1. Al/Cu(100) (single adatom, 1.5% biaxial compression): transition-state theory on PBEsol with r2SCAN+rVV10's prefactor (remark: not checked against measurements; the prefactor is assumed, and may be tenfold off) site-exchange rate per path with a top-layer atom, 25 °C 0.036 s⁻¹, site-exchange rate per path with a top-layer atom, 100 °C 26 s⁻¹, site-exchange rate per path with a top-layer atom, 250 °C 49000 s⁻¹, site-exchange rate per path with a top-layer atom, 400 °C 3.2e+06 s⁻¹